Computed values

At the HSE06-D3//r²SCAN+rVV10 level, SiMe2(NMe2)2 adsorbed on Si0.5Ge0.5(100), with OH on each dimer's Si and H on its Ge, on alternate sides of the row (coverage 0.82 per nm², intact) (remark: not checked against measurements; one random arrangement of the alloy) shows an adsorption energy (negative if bound) of -0.94 eV.

At the rev-vdW-DF2 level, a layer of adsorbed CH3CH(CH3)O on the Al-terminated γ-TiAl(110) slab (slab cell with a surface area of 1.37 nm²) (remark: the surface itself rearranges) shows a work function (5.1 per nm²) of 2.85 eV, a mean Bader charge per adsorbate (5.1 per nm²) of -0.96 e, a work function (5.8 per nm²) of 3.37 eV and a mean Bader charge per adsorbate (5.8 per nm²) of -0.91 e.

At the optB88-vdW//r²SCAN+rVV10 level, the reaction triazole → C2H2N3* + H* (by N-H scission, opening one of the surface's Si-O bonds; triazole = 1,2,4-triazole) on SiOCH, modeled as methylated amorphous SiO2 with 2.8 Si-CH3 and 1.4 OH per nm² (in-plane cell area 1.45 nm²) (remark: r2SCAN+rVV10 missed its lab check on barriers; one patch of a glass that a learned potential made; the slab may have a lower form) shows an activation barrier (from the adsorbed state) of 2.19 eV and a transition-state energy (relative to the separated reactants) of 1.09 eV.

At the ωB97M-V with measured sublimation enthalpies level, the reaction Rh(acac)3(g) + 3/2 Si2H6(g) → Rh(s) + 3 SiH3OC(CH3)(CHC(CH3)(O))(g) (acac: acetylacetonate) (remark: this method missed its lab check) shows a reaction enthalpy at 298 K of -2.33 eV.

At the PBEsol level, adsorbed C* on the (0001) facet of Ru (P6_3/mmc) (unreconstructed, with the A step (close-packed, with a square microfacet), on the vicinal (01-19) surface with terraces 10.5 Å wide on average, between A and B steps in turn, one C per 8.1 Å of step, with C at the step, in an hcp hollow, bonded to 2 Ru of the step's foot and 1 Ru of the terrace) (remark: not checked against measurements; on a coarse k-mesh; may be a saddle) shows an energy above its best site at the step of 0.19 eV.

At the HSE06 on r²SCAN geometries level, Bi-doped 3C-SiC (F-43m) with 3.12% of the C sites substituted (1.5×10²¹ cm⁻³) (without spin-orbit coupling, periodic arrangement of neutral dopant atoms, undoped bulk r2SCAN cell dimensions) (remark: this method missed its lab check) shows an optical effective mass (undoped host with as many electrons in rigid bands) of 0.362 m_e and a unscreened plasma energy (undoped host with as many electrons in rigid bands) of 2.40 eV.

According to transition-state theory on HSE06-D3(BJ)//r²SCAN+rVV10, the reaction Ru(tmm)(CO)3 → Ru(tmm)(CO)2* + CO (Ru(tmm)(CO)3 = tricarbonyl(trimethylenemethane)ruthenium) at a full inhibitor layer of butylphosphonic acid (bound by BuPO3H2 + H* → PC4H10O3* + H2; 5.1 per nm²) on Si(100)-(2×1) with H-Si-Si-H surface dimers (one H per dimer atom) (1.18 nm² slab cell, gas phase at 10 Pa) (remark: not checked against measurements; a surface atom is drawn up, over an unknown barrier; from a constrained structure, not a true saddle; its electronic state is in doubt; other bonds change too; the final products' energy is unknown; with estimated vibrations) has a log10 of the net rate per site in s⁻¹, ignoring competing reactions (150 °C) of -66.4, a log10 of the net rate per site in s⁻¹, ignoring competing reactions (250 °C) of -53.6 and a log10 of the net rate per site in s⁻¹, ignoring competing reactions (350 °C) of -44.8.

According to r²SCAN, a Zn atom (neighbours O at 1.94, 1.94, 2.02 and 2.27 Å; nearest metal Ga at 3.01 Å; 4.87 Å from the defect) at an O vacancy (charge +1; the missing O was bonded to 1 Ga and 2 Zn; nearest metals Zn at 1.6 Å, Ga at 1.8 Å, Zn at 2.4 Å, Zn at 2.6 Å and Ga at 2.8 Å) in amorphous In-Ga-Zn oxide (In:Ga:Zn = 1:3:6) (remark: a learned potential made the glass; this form is never the stable one in HSE06) has a net s spin on the atom (in its PAW sphere) of 0.002 electrons, a net p spin on the atom (in its PAW sphere) of 0.002 electrons and a net d spin on the atom (in its PAW sphere) of 0.004 electrons.

At the RPBE level, Sb substituting for Si at the coincidence interface of tetragonal MoSi2(110) with β-Si3N4(0001) (A = 0.53 nm² per solute, coincidence lattice of 3:1 surface meshes, azimuthal rotation 29.9°, Si3N4 strained by 3.1% and 2.8%) (remark: the same calculation in r2SCAN missed its lab check; an idealized interface, with no sites tried inside the Si3N4; the fracture surfaces are metastable) shows a Rice-Wang change in the work of separation per solute atom (negative if embrittling) (solute on the MoSi2 fracture surface) of -0.90 eV.

According to RPBE + dilute-defect thermodynamics, interstitial Ta in TaSi2 (P6222) (Ta-Si dumbbell on Si's site, oriented about ⟨1-22⟩) (remark: not checked against measurements) has an effective (Arrhenius) formation energy at 300 °C (stoichiometric crystal) of 6.61 eV, an effective (Arrhenius) formation energy at 300 °C (0.2 at.% excess Si) of 8.38 eV and an effective (Arrhenius) formation energy at 300 °C (0.2 at.% excess Ta) of 4.55 eV.

According to HSE06, a Zn_i center in 4H-SiC (P6_3mc) has a distance from the Zn atom to its nearest neighbour, C (charge +2) of 1.94 Å and a distance from the Zn atom to its nearest neighbour, C (charge 0) of 1.86 Å.

According to rev-vdW-DF2, a single Ru adatom on bare TiC(100) (remark: the same calculation in r2SCAN+rVV10 missed its lab check on metal adatoms) has an adsorption energy from the free atom (negative if bound) of -4.746 eV.